Simulation summary

Formula  Symmetry  Method  Wavelength of the reflectance dip [nm]  Reflectivity at the bottom of the spectral dip [%]
Sr-Ag-Ga compound Sr3AgGa  Cmcm, orthorhombic  r²SCAN+rVV10  490  43